Mg-La-Sc compound Mg3La4Sc (space group P4/mmm), (110) facet, 8.2 Å film by DFT (r2SCAN) => surface energy per unit area 0.86 J m⁻²
Nb2Ti2PbBa3O12 (space group I4mm) by MACE-MPA-0 (machine-learned potential) => compression modulus 141 GPa
Ag-Cu compound AgCu2 (space group Cm), neutral Cu-on-Ag antisite defect (CuAg) (site 1 of 3), 36-atom cell, Cu-rich by SCAN+rVV10 (remark: doubtful: it includes the strain energy of another functional's geometry) => formation energy E_f 0.43 eV
cadmium arsenide (CdAs2) (space group P4_12_12), (001) facet, 10.3 Å film by WC => calculated energy band gap 1.08 eV [experimental value: bulk CdAs2 (I4122): band gap = 1.0 eV (298 K)]
ZnBi2MnO6 (space group R3), Al substituting for Zn, 1 in 4 by r²SCAN+rVV10 => substitution energy E_sub -3.60 eV
tantalum niobium carbide (TaNbC2) (space group P4/nmm) by OFR2 => N(E) within ~0.2 eV of EF 0.338 states/eV per atom
Pb3S2I2 (space group C2/m) by DFT (PBEsol) => formation energy per atom -0.66 eV/atom
Ti-Mn-Pt compound TiMn2Pt3 (space group Cmmm), (010) facet, 11.8 Å film by DFT (r2SCAN) (remark: not the ground state; doubtful) => surface energy per unit area 2.02 J m⁻²
(10-10)-oriented Pd6Ge2As surface (space group P-62m), 11.9 Å film by DFT (r2SCAN) => surface energy per unit area 1.37 J m⁻²
lanthanum rhodium silicide (LaRhSi2) (space group P2_1/m), (010) facet, 8.2 Å film by DFT (r2SCAN) => surface energy per unit area 1.26 J m⁻²
rubidium tungsten chloride (RbWCl6) (space group R-3m) by hybrid DFT (HSE06) (remark: doubtful: the cells may be in different spin or electronic states, so their differences needn't come from the stated change) => N(E) within ~0.4 eV of EF 0.461 states/eV per atom
Y-Pt-Ga compound YPtGa4 (space group Cmcm) by optB88-vdW => calculated energy band gap 0.00 eV
V-Sn compound V8Sn (space group I4/mmm) by MS0 (remark: doubtful: it includes the strain energy of another functional's geometry) => formation energy per atom -0.05 eV/atom
Sr-Zn compound Sr3Zn11 (space group C2/m), neutral O in an interstitial position (O_i), 28-atom cell, Sr-rich by hybrid DFT (HSE06) (remark: doubtful: it includes the strain energy of another functional's geometry) => formation energy E_f -3.12 eV
manganese silicide (Mn5Si) (space group P-62m), (10-10) facet, 3.7 Å film by DFT (PBEsol) (remark: doubtful) => mean nearest-neighbour distance 2.453 Å, height difference between the highest and lowest nuclei in the film 2.613 Å, closest atom–atom distance 2.436 Å
Fe2PtNi (space group R-3m) by EAM (force field) => c44 39.51 GPa, Poisson's ratio νH in the Hill approximation 0.377, longitudinal sound speed in the polycrystalline material 4.125 km s⁻¹, polycrystalline transverse sound velocity 1.835 km s⁻¹, ΘD (elastic) 269.5 K